First-principles data

Crystal	System	Method	Remark	Log10 of the forward rate constant in s⁻¹ (200 °C)	Log10 of the forward rate constant in s⁻¹ (300 °C)	Log10 of the forward rate constant in s⁻¹ (400 °C)
bond-breaking step RuO3* → RuO2* + O* on silicon-precovered ruthenium (0001), 15.7 Si nm⁻²	lateral cell area: 1.02 nm²	harmonic transition-state theory on r2SCAN+rVV10//rev-vdW-DF2	the same calculation in rev-vdW-DF2 missed its lab check on clean surfaces' barriers; the surface itself rearranges; an adsorbed state may be short-lived; the barrier may be far too high, as the path may not begin at the reactant's lowest pose; the layer is metastable; only an estimate, as no saddle converged	6.6	7.8	8.6